When the (010) surface of Ga₂GeSiO₇ in Cm, #8 (d_slab = 8.1 Å) is calculated with HSE06@PBE, the calculated bandgap energy is 3.54 eV.